| Crystal | Symmetry | Case | Method | Remark | Result |
|---|---|---|---|---|---|
| gas-phase reaction SiEtCl3 → SiCl3 + Et | - | - | r²SCAN-D4//PBE0-D3(BJ) | - | bond dissociation enthalpy, ΔH_298 343.0 kJ/mol |
| the reaction SiHI* → SiI* + H* on Ni-terminated δ-Ni2Si(100) (axes b < a < c) | - | - | harmonic transition-state theory on rev-vdW-DF2 | this method missed its lab check on barriers; a bond is so stretched that an adsorbate may be little more than its pieces | common logarithm of the rate constant of the back reaction in s⁻¹ per site, at 300 °C and unit coverages 12.3 |
| TiO2 (anatase, 8 f.u.) with Ga on 2 of the Ti sites and Cl on 2 of the O sites | - | most stable arrangement identified, P21 cell fully relaxed at 0 GPa, ideal anatase axis convention with a ≤ b | PBEsol on r²SCAN+rVV10 geometries | not checked against measurements; the anatase cell is probably only metastable | average BEC of Ti along a 6.04 e; mean Born effective charge Z*bb of Ti 6.04 e; average Born effective charge of Ti along the c axis 4.74 e; average BEC of Ga along a 3.21 e; mean Born effective charge Z*bb of Ga 3.21 e; average Born effective charge of Ga along the c axis 3.66 e |
| Mo(CO)6 adsorbed on Ge(100)-(2×1), with one Cl on each dimer atom | - | coverage 0.78 per nm², intact | ωB97M-V//r²SCAN+rVV10 | not checked against measurements | E_slab+ads − E_slab − E_ads,free -0.59 eV |
| free-standing (100) film of 8 cation layers cut from body-centred tetragonal (P42/mnm) AlN | - | hkl relative to a 5.3 Å × 5.3 Å × 3.1 Å cell, unpassivated | one-shot HSE06 on r²SCAN+rVV10 orbitals and geometries | this method missed its lab check; the k-mesh can miss a band edge | average bulk-referenced IP of the two surfaces 6.78 eV |
| amorphous phase of InGaZnO4 (3 K/ps quench) | - | In atom (bonded to 5 O and 1 H; to 6 O without the defect; 1.93 Å from the defect) at an O vacancy holding one H (charge -1; as H on metal; the missing O was bonded to 2 In, 1 Ga and 1 Zn; nearest metals Zn at 1.7 Å, Ga at 1.7 Å, In at 2.0 Å, In at 2.3 Å and Zn at 3.2 Å) | LAK on r²SCAN geometries | such values missed their lab check, which had only other elements; a learned potential made the glass; it may ionize in a larger cell; metals trap two of the electrons, and in HSE06 such forms are almost never as stable as charge +1 | QCC C_Q for In-115 188 MHz |
| gas-phase electron-impact dissociative ionization ZnClI + e⁻ → Cl⁺ + ZnI + 2e⁻ | - | - | ωB97M-V//ωB97X-D3(BJ) | not checked against measurements | minimum energy thermochemically required for the reaction at 0 K 17.32 eV |
| clean Ru(0001) surface | - | HfCl4 adsorbed on a full inhibitor layer of N,N-dimethylaniline (bound by PhNMe2 → C8H10N* + ½ H2; 1.9 per nm²), less one molecule per cell,, 1.57 nm² periodic slab model | rev-vdW-DF2//r²SCAN+rVV10 | not checked against measurements | E_ads of the molecule (negative = bound) -2.79 eV |
| rutile GeO2 | P42/mnm | sulfur at the oxygen position, uncharged defects at 1E20/cm3, mean over crystal directions | r²SCAN + T-matrix and Boltzmann transport | this method missed its lab check | κL at 200 K 65.3 W/m·K; κL at 400 K 30.9 W/m·K; κL at 600 K 20.4 W/m·K |
| hydroxylated α-Al2O3(0001) (15.3 bridging OH/nm²) | - | band of the bend of OH bonded to two Al (the 4th highest in wavenumber of 4 such; one mode per cell) at the reacting site before the step O-H* + SiMe3Cl → O-SiMe3* + HCl, slab model with a cell area of 1.4 nm² | DFT-PBEsol | not checked against measurements; less sure, as it couples to atoms that were held | surface-normal component of the infrared intensity per cell 6.3 km/mol |
| pair of bare W(110) and, as its reference, amorphous SiO2 with 4.1 OH/nm² | - | initial uptake of (cyclopentadienyl)tris(dimethylamido)hafnium after the inhibitor trimethoxy(propyl)silane (100 Pa; a full layer wherever it stays), 10 Pa precursor partial pressure | transition-state theory on optB88-vdW//r²SCAN+rVV10 (no better than guessing on published processes) | r2SCAN+rVV10 missed its lab check on sticking probabilities; first steps on ideal surfaces, not a film's selectivity; one patch of a glass that a learned potential made; the slab has a lower form; this approach missed its lab check on selectivity | log10 uptake rate on W(110) minus log10 uptake rate on SiO2 at 150 °C -17.5 |
| isolated neutral S–I atom pair | - | zero of energy at infinitely separated atoms, lowest electronic state obtained | scalar-relativistic PBE0 | not checked against measurements | interaction energy at a separation of 0.6 Å 916.6 eV; interaction energy at a separation of 0.7 Å 552.0 eV; interaction energy at a separation of 0.8 Å 345.3 eV; interaction energy at a separation of 0.9 Å 226.9 eV; interaction energy at a separation of 1 Å 153.4 eV; interaction energy at a separation of 1.1 Å 104.8 eV |
| gaseous BiOF | - | name: fluorooxobismuth | r²SCAN-D4//ωB97X-D3(BJ) | not checked against measurements | vertical ionization potential 10.28 eV; IP_ad 9.84 eV; EA (vertical) 1.59 eV; AEA 1.84 eV; vertical photodetachment energy of the anion 1.88 eV |
| gas-phase dissociative ionization e⁻ + MoMeCl3 → MoCl3⁺ + CH3 + 2 e⁻ | - | - | ωB97M-V//ωB97X-D3(BJ) | not checked against measurements | minimum energy thermochemically required for the reaction at 0 K 11.33 eV |
| clean RuAl(110) slab | - | N atom (bonded to 2 C and Ti, and to Ru of the surface; one of 2 alike) of intact adsorbed Ti(NMe2)4, adsorption density 1.00 nm⁻² | RPBE ΔSCF on r²SCAN+rVV10 geometries | not checked against measurements | N 1s binding energy shift with respect to N bound to 2 C and one Ti in gas-phase TDMAT (work function of the adsorbate-free surface added) 0.36 eV |
| HfO2 | Pca21 | interstitial Ar, in the growth that favours it most, with chemical potentials relative to the elements of 0 eV for Ar | r²SCAN with HSE06 band edges | a lower state may be missing; an unsure finite-size correction; not checked against measurements | defect formation energy at the valence band maximum (q = +4) 3.41 eV |
| [NbO(C2H3O2)(OH)2(H2O)]⁰(aq) | - | distorted octahedral, singlet, ligand bound by 2 carboxyl O; ligand, in any protonation state: acetate | ωB97M-V/SMD//B3LYP-D4 with no outer waters | - | Nb–ligand Wiberg bond order (carboxyl O donor) 0.34; Nb–O(oxo) Wiberg bond order 1.89; Wiberg bond index (WBI) between Nb and the hydroxo ligand 0.88; WBI for the Nb–O_water bond 0.17 |
| TeH(SH)⁻(g) → Te(SH)⁻(g) + H(g) | - | - | ωB97M-V//ωB97X-D3(BJ) | not checked against measurements | D(0 K) 1.60 eV |
| thermal ALD of Ir on Ir(111) using Ir(Me-amd)(CO)2 and N2O | - | doses: 10 Pa for 2 s then 100 Pa for 10 s, with 5 s purges, Me-amd: N,N'-dimethylacetamidinate | a mean-field microkinetic model on RPBE//rev-vdW-DF2 (worse than guessing on published processes) | this model missed its lab check; the model has no sink for the precursor's carbon, so any that stays limits growth; unlimited, CVD-like growth from an endless supply of gas, with solid C favoured; not yet steady | net Ir growth per cycle at 200 °C 0.28 atoms/nm² |
| a-In-Zn-O (cation ratio In:Zn = 1:3) | - | Zn atom (bonded to 5 O; to 4 O without the defect; 3.61 Å from the defect) at an O vacancy (charge +2; the missing O was bonded to 1 In and 3 Zn; nearest metals Zn at 2.0 Å, Zn at 2.3 Å, In at 2.6 Å, Zn at 2.7 Å and Zn at 3.3 Å) | DFT-r2SCAN | such values missed their lab check; a learned potential made the glass | C_Q (e²qQ/h) of ⁶⁷Zn -13.1 MHz; asymmetry parameter of the nuclear quadrupole interaction 0.62 |
| HCOOH(a) → COOH(a) + H(a) on the Mo(110) surface with a preadsorbed oxygen density of 10.7 atoms/nm² | - | periodic surface cell of 1.12 square nanometres | RPBE//rev-vdW-DF2 | not checked against measurements; the layer rearranges into a lower form than its reference; the layer has a lower arrangement that the search missed | reaction energy for separately adsorbed reactants and products -0.60 eV |
| B31 NiSi | - | nickel-on-silicon antisite | RPBE | not checked against measurements | lowest principal elastic dipole moment (positive sign: defect expands the lattice) -4.5 eV; P2, elastic dipole tensor eigenvalue with P1 ≤ P2 ≤ P3 (positive for expansion) -2.2 eV; highest principal component of the elastic dipole tensor, P_max (positive for expansion of the host) 2.8 eV |
| the reaction cyclo[C(CH2CH3)CH2CH2CH2CH2]* → cyclo[C(CH2CH3)CH2CH2CH2CH]* + H* on Co(0001) | - | - | RPBE//rev-vdW-DF2 | not checked against measurements | reaction energy for separately adsorbed reactants and products -0.45 eV |
| reaction Pt(CH3)3Cp(g) + SiH4(g) → PtSi(s) + CpH(g) + 3/2 C2H4(g) + 3 H2(g) | - | - | optB88-vdW//rev-vdW-DF2 | this method missed its lab check, putting depositions too far uphill | electronic contribution to the reaction energy -1.21 eV; free energy change of the reaction at 200 °C, 1 bar of each gas -3.54 eV; free energy change of the reaction at 300 °C, 1 bar of each gas -3.95 eV; free energy change of the reaction at 400 °C, 1 bar of each gas -4.37 eV |
| borosilicate glass (4 B : 15 Si) with a single Ru interstitial | - | charge state +3, averaged over the lowest-energy site in each cell | DFT-r2SCAN | the glass is a bond-switching model | Bader charge on the Ru atom 1.56 e; M_tot 1 μB |
| gas-phase DEA reaction RuOCl + e⁻ → RuCl⁻ + O | - | - | r²SCAN-D4//ωB97X-D3(BJ) | not checked against measurements; a ground state's spin is unsure | minimum energy thermochemically required for the reaction at 0 K 3.69 eV |
| TaSi2(s) formation via TaF5(g) + 13/4 SiH3CH3(g) → TaSi2(s) + 5/4 SiF4(g) + 13/4 H2(g) + 13/4 CH4(g) | - | - | ωB97M(2) with measured sublimation enthalpies and rev-vdW-DF2's formation energy of the solid | the same calculation in ωB97M-V missed its lab check | ΔHr at 298 K -3.83 eV |
| a-In-Ga-O (cation ratio In:Ga = 1:5) | - | Ga atom (bonded to 5 O; 3.56 Å from the defect) at an O vacancy holding two H (charge +2; as one H on metal and a hydroxyl; the missing O was bonded to 3 Ga; nearest metals Ga at 2.0 Å, Ga at 2.2 Å, Ga at 2.6 Å, Ga at 3.2 Å and Ga at 3.4 Å) | DFT-r2SCAN | such values missed their lab check; a learned potential made the glass | gallium-71 quadrupolar coupling C_Q 23.2 MHz; asymmetry parameter of the nuclear quadrupole interaction 0.62 |
| low quartz (SiO2) | - | gold interstitial, charge 0, spin 1/2, about C1 symmetry, nucleus: O with 2 Si at 1.62 to 1.63 Å, 2.65 Å from the atom with the most spin | DD-PBE0 on HSE06 geometries | this charge is never the stable one | ¹⁷O Fermi contact term -16.6 MHz; oxygen-17 anisotropic hyperfine constant b, defined by A∥ = a + 2b -2.06 MHz; CQ(¹⁷O) -5.67 MHz; ∫(ρ↑ − ρ↓) dV over the atom's Voronoi cell 0.019 electrons |
| Cl/Si(100)-(2×1) at one Cl per dimer atom | - | reaction B2H6 → B2H5* + H* (opening one of the surface's Si-Si bonds), 1.18 nm² periodic slab model | HSE06-D3(BJ)//r²SCAN+rVV10 | not checked against measurements | reaction energy from the separated reactants to the adsorbed products 0.89 eV |
| a regular As-As bond with added F near the interface of Al2O3 on As-terminated In0.5Ga0.5As(001) | - | 1.2 Å into the In0.5Ga0.5As from interface 1, the upper As-terminated (001) face of In0.5Ga0.5As against Al2O3 | DFT-HSE06 | one site in one model; the passivant doesn't stay bonded at the defect | net spin magnetic moment in charge state -1 0.00 μB; minimum bond length at the F atom (F–Al bond), charge state -1 1.779 Å; q_IAO(F), charge state -1 -0.51 e |
| WSi2 | I4/mmm | free-standing 0.39 nm thick (001) film, 3 atomic layers, both faces Si-terminated and cut 1.29 Å above the next W layer, 300 K, current along [110] | PBEsol + non-self-consistent spin-orbit coupling on rescaled r²SCAN geometries | not checked against measurements; a lower magnetic state may have been missed | Sharvin conductance per unit width 5.79 G₀/nm; Sharvin conductance per unit area 1.15 ×10¹⁵ S/m²; (G_bal/A)/(G_bal/A)_bulk 8.72; CRTA conductivity divided by the bulk value at identical τ 6.29 |